PBE0-D3(BJ)/SMD//B3LYP-D4 with no outer waters run on aqueous conversion of [Ru(C2H5O7P2)(H2O)4] (octahedral, doublet, ligand bound by 2 phosphoryl O, protonated at alcohol O and phosphoryl O) to [Ru(C2H5O7P2)(H2O)4] (octahedral, doublet, ligand bound by 1 alcohol O and 1 phosphoryl O, protonated at phosphoryl O ×2), ligand, in any protonation state: 1-hydroxyethane-1,1-diphosphonate (remark: not checked against measurements) finished: standard Gibbs energy change at 25 °C = -4.7 kJ/mol
transition-state theory on optB88-vdW//r²SCAN+rVV10 run on clean tungsten (110) surface, reaction SiH2(NEt2)2 → SiH(NEt2)2* + H* (SiH2(NEt2)2 = bis(diethylamino)silane) at a full inhibitor layer of (dimethylamino)trimethylsilane (bound by SiMe3(NMe2) → SiC5H14N* + ½ H2; 2.0 per nm²), in-plane cell area 1.48 nm², pressure of the gas 10 Pa (remark: not checked against measurements; from a constrained structure, not a true saddle; the inhibitors move aside, over an unknown barrier; the top may be a constrained point on the way into the layer; with estimated vibrations) finished: log10 of the rate constant of the reaction from the adsorbed state in s⁻¹ (250 °C) = 6.0
r²SCAN on HSE06 geometries run on C (Fd-3m), Cl on C's site, charge +2, spin 1/2, about C3v symmetry, nucleus: C with 4 C at 1.52 to 1.55 Å, 2.28 Å from the atom with the most spin, mean of 3 alike (remark: in a test radical the isotropic part was over 25% off the all-electron value) finished: isotropic ¹³C hyperfine coupling a = 30.9 MHz, axial ¹³C hyperfine coupling b (A∥ = a + 2b) = 3.15 MHz
DD-RSH-CAM run on zinc-blende GeSi, beryllium atom occupying a germanium lattice site (remark: a further charge may be stable) finished: highest stable charge = 0.00 e, lowest stable charge = -2 e
binary-encounter-Bethe (BEB) theory on Hartree-Fock orbitals with an ωB97M-V threshold run on gaseous TeCl(OMe), name: chloro(methoxo)tellurium (remark: not checked against measurements) finished: peak total electron-impact ionization cross section = 11.9 Å², electron energy at the peak of the ionization cross section = 70 eV
optB88-vdW//r²SCAN+rVV10 run on clean ruthenium (0001) surface, reaction C2H5O* → C2H4O + H* at a full inhibitor layer of ethanol (bound by EtOH → C2H5O* + ½ H2; 5.7 per nm²), in-plane cell area 1.57 nm² (remark: r2SCAN+rVV10 missed its lab check on layers' densities and losses) finished: activation barrier = 0.67 eV, reaction energy (to the adsorbed products) = 0.07 eV, reaction energy (to the separated products) = 1.29 eV, desorption energy of the gaseous product = 1.22 eV
scalar-relativistic ωB97M-V run on isolated neutral K–Sc atom pair, vs. Ecm, classical scattering on the repulsive part of V(r), lowest state found (remark: not checked against measurements) finished: momentum-transfer cross section (at 100 eV) = 3.62 Å², momentum-transfer cross section (at 300 eV) = 2.01 Å², momentum-transfer cross section (at 1000 eV) = 0.956 Å², momentum-transfer cross section (at 3000 eV) = 0.426 Å²
HSE06 run on La-substituted wurtzite Ga0.75Sc0.25N (12.5% cation-site substitution), no applied stress, one SQS realization with cell contents Ga30Sc12La6N48, uniformly poled (one domain) (remark: not checked against measurements) finished: piezoelectric constant e33 = 1.79 C/m², piezoelectric constant e31 = -0.56 C/m², piezoelectric constant e15 = -0.33 C/m², piezoelectric constant e31,f of a clamped film = -1.49 C/m²
r²SCAN+rVV10 run on (101)-oriented α-cristobalite SiO2 with a single-silanol surface concentration of 4.9 × 10¹⁴ cm⁻², surface O atom (bonded to Si, and to Hf of the adsorbate; 0.4 Å below the adsorbate-free surface's top heavy atom) beside the adsorbed product of the step O-Hf(NEtMe)3* + H → O-Hf(NEtMe)2(NMeCHMe)* + H2 (earlier: Hf(NEtMe)4 binds at O-H and loses NEtMe as HNEtMe), adsorbed at a surface density of 0.61 × 10¹⁴ per cm² (remark: the product may have lower forms) finished: bond length O-Si = 1.59 Å, bond length O-Hf (to the adsorbate) = 1.99 Å
rev-vdW-DF2 run on Zn(acac) adsorbed on Pt(111), acac: acetylacetonate finished: net Bader charge on the adsorbate = 0.57 e, work function change on adsorption (one adsorbate per 1.29 nm²) = -1.10 eV, highest harmonic wavenumber of the adsorbate = 3050 cm-1
RPBE run on interstitial N at the coincidence interface of B20 CoSi(001) with Ru(0001), areal solute density 1/0.96 nm⁻², commensurate 5:15 surface cells, θ = 11.6°, ε(Ru) = 2.5%, -1.4% (remark: the same calculation in r2SCAN missed its lab check; an idealized interface, with no sites tried inside the Ru; the interface was relaxed in a higher electronic state; the host has moments that may be an artifact; the conductor would break within itself first) finished: Rice-Wang change in the work of separation per solute atom (negative if embrittling) (solute on the Ru fracture surface) = -1.99 eV
ωB97M-V/SMD//B3LYP-D4 with 12 explicit outer waters run on acid dissociation CH4N5⁺ ⇌ CH3N5 + H⁺ in water, ligand, in any protonation state: 5-aminotetrazolate (remark: the method's mean absolute error on like measurements is 1.1 log units; a structure keeps a stray imaginary mode) finished: pKa at 25 °C = 0.5, standard Gibbs energy of reaction at 25 °C = 3.0 kJ/mol
optB88-vdW on rev-vdW-DF2 geometries run on bare Cu(111) substrate, ordered monolayer of the thiol C11H24S (R-SH → RS* + ½ H2, R = undecyl), areal density 3.64 nm⁻², 1-molecule supercell (remark: this kind of calculation missed its lab check; without the metal adatoms that real thiolates bind; such changes were mostly too negative; noisy by about 0.05 eV) finished: change in work function on coating = -0.96 eV
RPBE run on Si adatom on the C40-type VSi2(10-11) surface terminated by Si atoms, top atoms rearranged into the most stable geometry found in the bulk-terminated surface cell (remark: the same calculation in r2SCAN missed its lab check on pure metals' adatoms; uses lower magnetic states in which it wasn't relaxed; this form of the face wouldn't be stable in equilibrium) finished: migration barrier (along [010]) = 0.57 eV
LAK ΔSCF on r²SCAN geometries run on low-density amorphous structure of InGaZnO4 at 5.24 grams per cubic centimetre, O atom (neighbours Ga at 1.83 Å (which has 4 O), Ga at 1.83 Å (4 O), In at 2.28 Å (6 O)), non-defective cell, melt-quench realization 7 (remark: not checked against measurements; a learned potential made the glass) finished: core-level O 1s binding-energy shift (relative to its element's mean in the defect-free film) = 0.09 eV
r²SCAN run on Mg-substituted ZnO in the layered hexagonal phase, kept flat, with Mg at 50% cation-site occupancy, epitaxially strained to the (0001) plane of the wurtzite phase at -1% biaxial strain, single Zn24Mg24O48 SQS (remark: not checked against measurements) finished: lattice constant a = 3.222 Å, lattice constant c = 4.688 Å